Calculated properties

[RPBE] Al2Ti [Cmmm], Cl on Al's site, the 2b Al site, with the a axis shorter than b (remark: not checked against measurements): relative formation energy of Cl (most stable site = 0) under extreme Al-rich conditions, at which a native defect forms at no energy cost = 1.62 eV, relative formation energy of Cl (most stable site = 0) under extreme Ti-rich conditions, at which a native defect forms at no energy cost = 0.04 eV, formation energy relative to the most stable Cl site, at the midpoint of the chemical potential range = 0.57 eV
[a collision-limit estimate on r2SCAN-D4//PBE0-D3(BJ)] gas-phase reaction SnF3Cl → SnF3 + Cl (remark: not checked against measurements): log10 of an upper bound on the high-pressure rate constant in s⁻¹ at 200 °C = -20.9, log10 of an upper bound on the high-pressure rate constant in s⁻¹ at 300 °C = -14.3, log10 of an upper bound on the high-pressure rate constant in s⁻¹ at 400 °C = -9.7
[DFT (LDA)] polar orthorhombic (Pca21) ZrO₂ with Lu on 6.25% of the cation sites and Nb on 6.25% of the cation sites, zero pressure, single Zr₂₈Lu₂Nb₂O₆₄ SQS realization, uniform (no nucleation or domain walls) switching via Pbcm with through-plane O displacement past the cations (remark: not checked against measurements): ferroelectric switching energy barrier = 127.2 meV per formula unit, reaction energy of polarization switching, E_final − E_initial, without dopant rearrangement = 0.2 meV per formula unit, half the switched polarization along c = 65.9 μC/cm2
[scalar-relativistic r2SCAN] Ti + Os system (two neutral atoms in free space), lowest-energy state found, separate α and β spatial orbitals: excess of α over β electrons at an interatomic distance of 1.3 Å = 0.00, excess of α over β electrons at an interatomic distance of 1.4 Å = 0.00, excess of α over β electrons at an interatomic distance of 1.5 Å = 0.00, excess of α over β electrons at an interatomic distance of 1.6 Å = 0.00, excess of α over β electrons at an interatomic distance of 1.8 Å = 0.00
[DFT (r2SCAN)] wurtzite-type Al₀.₇₅Sc₀.₂₅N with lanthanum substituted on 8.33% of the cation sites, film orientation (0001), biaxial strain -2%, one Al₃₂Sc₁₂La₄N₄₈ SQS, switching path: uniform, via layered hexagonal (remark: not checked against measurements): ferroelectric switching energy barrier = 471.1 meV per formula unit, reaction energy of polarization switching, E_final − E_initial, without dopant rearrangement = 19.6 meV per formula unit, half the switched polarization along c = 121.5 μC/cm2
[r2SCAN (VASP)] Si (elemental silicon) [P6₃/mmc], substitutional Zr on the Si site at the I3 (T2) (0001) stacking fault, in the q = 0 charge state (remark: not checked against measurements): E_seg at the site nearest the fault plane, negative for binding = 0.527 eV, ΔE_seg (most favorable site near the fault, negative = segregation favored) = -0.017 eV, Δγ per 1% of sites (dilute random solution estimate) = 24.5 mJ/m²
[HSE06 (partly with r2SCAN force constants) + T-matrix and Boltzmann transport] wurtzite gallium mononitride, point defect Ru_Ga, q = +1, defect density 1×10²⁰ cm⁻³, without phonon-carrier scattering (remark: the same calculation in r2SCAN missed its lab check on dopants that give free carriers; the defect's scattering is probably a little low; from a small supercell, whose images affect the defect strongly): mean defect scattering rate of 1 THz phonons = 0.027 ns⁻¹, mean defect scattering rate of 1.5 THz phonons = 0.17 ns⁻¹, mean defect scattering rate of 2 THz phonons = 0.75 ns⁻¹, mean defect scattering rate of 3 THz phonons = 19 ns⁻¹, mean defect scattering rate of 4 THz phonons = 82 ns⁻¹, mean defect scattering rate of 6 THz phonons = 35 ns⁻¹
[CCSD(T)//PBE0-D3(BJ)] gas-phase reaction AlEt2Cl + NH3 → AlEtCl(NH2) + C2H6 (remark: not checked against measurements): reaction enthalpy ΔHr at T = 298 K = -105.4 kJ/mol
[hybrid DFT (HSE06)] cubic BAs [F-43m], interstitial H, in its lowest form at each charge (remark: not checked against measurements): ε(0/-1) − E_VBM at ΔV/V = -1.5% (hydrostatic) = 0.928 eV, ε(0/-1) − E_VBM at ΔV/V = +1.5% (hydrostatic) = 0.990 eV, charge transition level ε(0/-1) relative to the VBM at -2% biaxial strain in the (001) plane, most favorable defect orientation = 0.792 eV, charge transition level ε(0/-1) relative to the VBM at +2% biaxial strain in the (001) plane, most favorable defect orientation = 0.832 eV, ε(0/-1) − E_VBM for the lowest-energy orientation under [110] uniaxial stress at -1% strain = 0.899 eV, ε(0/-1) − E_VBM for the lowest-energy orientation under [110] uniaxial stress at +1% strain = 0.953 eV
[HSE06 on r2SCAN geometries] amorphous In-Ga-Zn oxide (In:Ga:Zn = 2:1:1), O atom (of a hydroxyl; neighbours Zn at 1.97 Å (which has 4 O), Zn at 2.02 Å (4 O), In at 2.24 Å (6 O); H at 1.006 Å; 1.01 Å from the defect) at interstitial H (charge +1; as a hydroxyl; nearest metals Zn at 2.2 Å, Ga at 2.4 Å, Zn at 2.4 Å, In at 2.6 Å and In at 2.8 Å) (remark: such values missed their lab check; a learned potential made the glass): nuclear quadrupole coupling constant C_Q of ¹⁷O = -3.66 MHz, electric field gradient asymmetry parameter = 0.58
[r2SCAN+rVV10] H-covered 4H-SiC(0001) with bilayer steps, apart from the reacting sites, reaction SiCl3CH3(g) → SiCl2CH3* + Cl* (dissociative adsorption) at two neighbouring atoms of a step's edge (bare C and bare C), A = 2.62 nm² per surface cell (remark: the saddle may be that of another motion): zero-point energy correction to the activation energy from the adsorbed state = 0.02 eV, ΔZPE of the transition state relative to the separated reactants = 0.03 eV
[LAK on r2SCAN geometries] amorphous In-Zn oxide (In:Zn = 1:2), O atom (bonded to 1 In and 3 Zn at 1.94 to 2.26 Å), defect-free, quenched sample 1 (remark: such values missed their lab check; a learned potential made the glass): nuclear quadrupole coupling constant C_Q of ¹⁷O = 2.79 MHz